Computed values

epsilon-Ag$_{3}$Sn (space group #59), (100) surface, 9.6 Å thick; PBEsol; surface formation energy 0.75 J m-2
L12 Fe$_{3}$Pt, (111) surface, 8.5 Å thick; r²SCAN; total magnetic moment per atom 2.32 μB per atom